Simulation summary

At the r2SCAN+rVV10 shifted to the HSE06 gap level, the bismuth tin selenide Bi₆SnSe₁₀ [R3̄m, rhombohedral] shows a n(0) of 4.24, an ε∞ of 18.0, an index of refraction at 589 nm of 5.59, a long-wavelength birefringence of 0.184, an optical birefringence at 589 nm of 0.883 and a direct absorption edge (α = 1 μm⁻¹) of 1.16 eV.
According to r2SCAN+rVV10 shifted to the HSE06 gap, the sodium tin iodide Na₆SnI₈ [Fm3̄m, cubic] has a n(0) of 2.02, an ε∞ of 4.07, an index of refraction at 589 nm of 2.11, an Abbe number of 14, a direct absorption edge (α = 1 μm⁻¹) of 3.58 eV and a calculated E_onset − Eg of 0.22 eV.
According to r2SCAN shifted to the HSE06 gap + SOC, the calcium bismuth tin oxide CaBi₂SnO₆ [R3, rhombohedral] has a n(0) of 2.25, an ε∞ of 5.08, an index of refraction at 589 nm of 2.36, a long-wavelength birefringence of 0.056, an optical birefringence at 589 nm of 0.075 and an Abbe number of 15.
At the r2SCAN+rVV10 shifted to the HSE06 gap level, the sodium gallium selenide Na₃GaSe₃ [P2₁/c, monoclinic] shows a n(0) of 2.14, an ε∞ of 4.59, an index of refraction at 589 nm of 2.26, a long-wavelength birefringence of 0.040, an optical birefringence at 589 nm of 0.048 and an Abbe number of 13.
According to r2SCAN shifted to the HSE06 gap, Ca3Si2As4 [C2/c] has a n(0) of 3.01, an ε∞ of 9.07, an index of refraction at 589 nm of 3.69, a long-wavelength birefringence of 0.246, an optical birefringence at 589 nm of 0.298 and a direct absorption edge (α = 1 μm⁻¹) of 1.91 eV.
According to r2SCAN shifted to the HSE06 gap + SOC, ordered Cs₀.₅Rb₀.₅I [P4/mmm, tetragonal] has a n(0) of 1.83, an ε∞ of 3.36, an index of refraction at 589 nm of 1.88, a long-wavelength birefringence of 0.003, an optical birefringence at 589 nm of 0.003 and an Abbe number of 25.
According to r2SCAN+U shifted to the HSE06 gap, the barium uranium tantalum oxide BaUTaO₆ [P3̄1c, trigonal] has a n(0) of 1.93, an ε∞ of 3.74, an index of refraction at 589 nm of 1.97, a long-wavelength birefringence of 0.147, an optical birefringence at 589 nm of 0.162 and an Abbe number of 33.
At the r2SCAN shifted to the HSE06 gap + SOC level, Cs3BiF6 [P21/c] shows a n(0) of 1.56, an ε∞ of 2.44, an index of refraction at 589 nm of 1.58, a long-wavelength birefringence of 0.004, an optical birefringence at 589 nm of 0.004 and an Abbe number of 41.
At the r2SCAN shifted to the HSE06 gap level, BeGeP₂ [I4̄2d, tetragonal] shows a n(0) of 3.04, an ε∞ of 9.25, an index of refraction at 589 nm of 3.32, a long-wavelength birefringence of 0.032, an optical birefringence at 589 nm of 0.044 and a direct absorption edge (α = 1 μm⁻¹) of 2.87 eV.
At the r2SCAN shifted to the HSE06 gap level, Rb₃Nb(O₂)₄ [I4̄2m, tetragonal] shows a n(0) of 1.70, an ε∞ of 2.88, an index of refraction at 589 nm of 1.72, a long-wavelength birefringence of 0.076, an optical birefringence at 589 nm of 0.076 and an Abbe number of 47.
At the r2SCAN shifted to the HSE06 gap level, Eu₅SiO₄Cl₆ [C2/c, monoclinic] shows a n(0) of 1.84, an ε∞ of 3.40, an index of refraction at 589 nm of 1.89, a long-wavelength birefringence of 0.018, an optical birefringence at 589 nm of 0.020 and an Abbe number of 20.
According to r2SCAN+rVV10 shifted to the HSE06 gap, the bismuth manganese selenide Bi₆MnSe₁₀ [R3̄m, rhombohedral] has a n(0) of 3.94, an ε∞ of 15.6, an index of refraction at 589 nm of 5.38, a long-wavelength birefringence of 0.142, an optical birefringence at 589 nm of 0.754 and a direct absorption edge (α = 1 μm⁻¹) of 1.36 eV.